First-principles data

CdMnS2 (R3m) was studied in DFT-PBE (remark: not the ground state; without LO-TO splitting), where its highest zone-center phonon frequency equals 292 cm⁻¹.

Within SevenNet-0 (machine-learned potential), W8CoPtSi2 (P422) is found to have a formation energy of -0.13 eV per atom.

Within DFT-PBEsol, CdZnTe2 (R3m) is found to have a bulk modulus of 46 GPa.

Within DFT (r2SCAN), FeCoB2 (P2_1/m) (+4.5% axial strain in the [001] direction) is found to have a net magnetic moment of 0.33 μB per atom.

BiAlO3 (R3m) (+0.75% axial strain in the [11-20] direction) was studied in AM05, where its hole mass (harmonic mean over directions) equals 1.367 m_e.

Within PBE+D3(BJ), TaW3S7Se (P3m1) (+3% shear strain between [1-100] and [0001]) is found to have a mean distance to the nearest neighbour of 2.432 Å, a shortest distance from Ta to its first shell of neighbours of 2.445 Å and a longest distance from Ta to its first shell of neighbours of 2.449 Å.

LaMnCo (Imma) ((001) plane strained biaxially by -1.5%) was studied in DFT-PBE, where its lattice constant a equals 5.319 Å, its lattice constant b equals 5.352 Å, its lattice constant c equals 7.228 Å, its density equals 8.160 g/cm³, its mean distance to the nearest neighbour equals 2.733 Å and its shortest distance from La to its first shell of neighbours equals 2.974 Å.

InGaAl2P4 (P-42m) was studied in DFT-PBEsol, where its volume equals 21.6 Å³ per atom.

Within PBE+D3(BJ), Sb2S3 (R-3m) is found to have a shear modulus (Hill average) of 25.42 GPa, a Young's modulus (Hill average) of 62.51 GPa, an elastic constant C11 of 101.3 GPa, an elastic constant C12 of 28.48 GPa and an elastic constant C13 of 20.57 GPa.

Pb2ZrSnO6 (Cm) was studied in MACE-MPA-0 (machine-learned potential), where its volume equals 14.8 Å³ per atom.

Within mBJ, InGaAl2O6 (Cm) is found to have a hole mass (harmonic mean over directions) of 3.550 m_e.

W6Co6B (Fd-3m) was studied in DFT-PBE, where its net magnetic moment equals 0.00 μB per atom.

Ta2WC3 (C2/m) was studied in DFT (LDA) (remark: doubtful: it includes the strain energy of another functional's geometry), where its formation energy equals -0.38 eV per atom.

Within DFT-PBE, chalcopyrite MgSiN2 (+1% axial strain in the [001] direction) is found to have a hole mass (harmonic mean over directions) of 1.479 m_e.

Ga2S2Te (I4/mmm) was studied in WC, where its density of states within about 0.2 eV of the Fermi level equals 0.691 states/eV per atom.

A15 V3Ga (+3.6% shear deformation between [001] and [110]) was studied in DFT-PBE, where its density of states within about 0.2 eV of the Fermi level equals 1.770 states/eV per atom, its spin polarisation near the Fermi level equals -3.38 %, its largest spin moment on one atom equals 0.148 μB, its energy relative to the unstrained cell equals 0.769 meV/atom and its shear stress equals 0.517 GPa.